[PBEsol] Al₂CS [R3̄m] (remark: doubtful): average DOS within approximately ±0.2 eV of the Fermi level = 0.042 states/eV per atom
[r2SCAN] LiCuBr₂ [Pmn2₁], Cd-for-Cu substitution (Cd_Cu), 25% Cd (remark: doubtful): net spin magnetic moment per cell = 0.963 μ_B
[PBE] Ti₂Pt₂GeSi [R3m], neutral Ge monovacancy (V_Ge), 24-atom cell, from the pure elements (remark: doubtful: it includes the strain energy of another functional's geometry): formation energy = 3.58 eV
[HSE06@PBE] disilicon dinitride oxide, (110)-oriented film, about 9 Å thick, with Sb for the outermost N: electron affinity = 4.14 eV
[PBE] LuAlO3 [R3c], (11-20) surface, 7.9 Å film: calculated lowest direct band-gap energy E_dir = 3.601 eV
[GFN1-xTB (tight binding)] AlGa₃P₄ [P4̄3m]: highest phonon frequency at q = 0 for the cell used in the calculation = 361.1 1/cm, energy of mixing ΔE_mix (reference states: AlP and GaP, both in space group F4̄3m) = -34.48 meV/atom
[r2SCAN] RhPd₂ [P3̄m1], (0001) surface, 6.7 Å film: average DOS within approximately ±0.2 eV of the Fermi level = 1.936 states/eV per atom
[HSE06] HfSSe, sheet (remark: doubtful): ionization energy = 6.18 eV
[PBEsol] IrCoCu₂Al₄ [P4mm], Ge-for-Al substitution (Ge_Al) (next to 4 Cu and 4 Ir), 6.25% Ge: average DOS within approximately ±0.4 eV of the Fermi level = 0.345 states/eV per atom, spin polarization near the Fermi level = 0.12 %, net spin magnetic moment per cell = 1.702 μ_B, largest on-site spin moment = 0.460 μ_B
[LDA] Ga₃Nb₃N₈ [Pm]: calculated VBM–CBM gap = 1.52 eV
[RPBE] Mg₃ZnO₄ [P4/mmm], F-for-O substitution (F_O) (site 3 of 3), under +1.6% of biaxial strain in the (001) plane, 1 in 16: calculated largest energy gap near the Fermi level = 1.841 eV, calculated energy of the lowest unoccupied state relative to the highest occupied state = 0.000 eV
[PET-OMat-S+D3(BJ) (machine-learned potential)] WMo₃S₂Se₆ [Cm], neutral Mo monovacancy (V_Mo) (site 3 of 3), 24-atom cell, from the pure elements: formation energy = 5.07 eV
[PBE] NiSbS [P213], (001) surface, 5.9 Å film: WF = 4.46 eV
[PBE] gamma-copper iodide [F4̄3m], Se-for-I substitution (Se_I), 1 in 16: cell length a = 6.074 Å, average nearest-neighbor distance at the 4-coordinate dopant site = 2.349 Å, change in cell volume per atom = -1.747 %
[PBE] Ta₃CN₂ [Amm2], (010) surface, 13.8 Å film: average DOS within approximately ±0.2 eV of the Fermi level = 0.370 states/eV per atom
[PBE] CoAg [P6̄m2]: heat of formation = 0.44 eV per atom